Simulation summary

Q: What does DD-RSH-CAM with spin-orbit coupling give for InSb3O6(PO4)2 (P1, #1)?
A: The theoretical energy band gap is 4.52 eV.

Q: What does r2SCAN give for Mg3Cu2Al (Fd-3m, #227)?
A: The theoretical energy band gap is 0.00 eV.

Q: What does HSE06 give for CsGe2SiAsP2 (C2/m, #12)?
A: The theoretical energy band gap is 1.71 eV.

Task: estimate the HSE06 result for Sr3Mn2TiO9 (P-3m1, #164).
Answer: theoretical energy band gap 2.80 eV

Task: estimate the HSE06 result for Sc5AsS6 (P-1, #2).
Answer: theoretical energy band gap 1.17 eV

Q: What does HSE06 give for Zn3Ga4Ge3N10 (P21, #4)?
A: The theoretical energy band gap is 3.19 eV.

Q: What does r2SCAN give for HfNbGe (P63/mmc)?
A: The theoretical energy band gap is 0.00 eV.

Q: What does HSE06 give for perovskite mercury titanate (R-3c, #167)?
A: The theoretical energy band gap is 2.79 eV.